Simulation summary

When the reaction MoO2Cl2 → MoO2Cl* + Cl* at a full inhibitor layer of benzaldehyde (bound by benzaldehyde → benzaldehyde*; 2.2 per nm²), less one molecule per cell, on clean (100) surface of TiN (supercell area of 1.78 nm²) is calculated with r2SCAN+rVV10, the Bader charge on the reacting Ti atom in the transition state is 1.86 e, the Bader charge on the reacting Mo atom in the transition state is 1.70 e and the Bader charge on the reacting Cl atom in the transition state is -0.69 e.